Computed values

At the B2GP-PLYP-D3(BJ)//ωB97X-D3(BJ) level, the gas-phase dissociative ionization e⁻ + PCl2(OtBu) → PCl(OtBu)⁺ + Cl + 2 e⁻ (remark: not checked against measurements) shows a thermochemical threshold energy at 0 K of 10.42 eV.
According to harmonic transition-state theory on r²SCAN+rVV10//rev-vdW-DF2, *AlFI → *AlI + *F on the Al/Co-terminated CoAl(110) facet (remark: the same calculation in rev-vdW-DF2 missed its lab check on barriers; the slab's lower magnetic state isn't used) has a log10 of the backward rate constant in s⁻¹ (300 °C, per site at unit coverages) of 11.1.
At the DFT-r2SCAN level, an O atom (bonded to 3 Zn; 3.59 Å from the defect) at interstitial H (charge -1; as a hydroxyl; nearest metals Zn at 2.4 Å, Zn at 2.4 Å, Zn at 2.6 Å, Zn at 2.6 Å and Zn at 3.3 Å) in amorphous Ga-Zn-O with Ga:Zn = 1:5 (remark: such values missed their lab check; a learned potential made the glass; it may ionize in a larger cell; metals trap two of the electrons, and in HSE06 such forms are almost never as stable as charge +1; includes a lasting rearrangement of the glass) shows a quadrupole coupling C_Q of ¹⁷O of 3.07 MHz and a field-gradient asymmetry η of 0.76.
At the optB88-vdW//rev-vdW-DF2 level, the reaction BCl3* → BCl2* + Cl* on Rh(211) (remark: not checked against measurements) shows a reaction energy (each species adsorbed separately) of -0.92 eV.